DFT-PBEsol run on KO₃Cl phase II finished: elastic constant C33 = 14.79 GPa, elastic constant C44 = 12.90 GPa, Poisson's ratio (Hill average) = 0.236, longitudinal speed of sound in a polycrystal = 3.513 km/s, transverse speed of sound in a polycrystal = 2.065 km/s, elastic Debye temperature = 269.0 K